Computed values

compound, space group, case, functional, distance from Nb to its nearest atom (in the bulk) [Å], Löwdin charge of Nb (in the bulk) [e]
Mo, #229, "substitutional Nb (Mo site) at the mixed-character 1/2⟨111⟩ dislocation with 71° between line and Burgers vector, Burgers vector 1/2⟨111⟩, line along ⟨111⟩, glide plane (110), one defect per 8.1 Å of line", DFT (PBEsol), 2.73, 0.05